Calculations on Mo in P6₃/mmc, #194 with PBE yield a N(E) within ~0.2 eV of EF of 1.368 states/eV per atom, an average electron speed at the Fermi level of 4.926 10⁵ m/s and an energy relative to bcc of 435.3 meV atom⁻¹.
Calculations on the magnesium cadmium zinc sulfide MgCdZn₃S₅ in R3m, #160 with PBEsol yield a mh* (harmonic average over directions) of 0.506 m₀.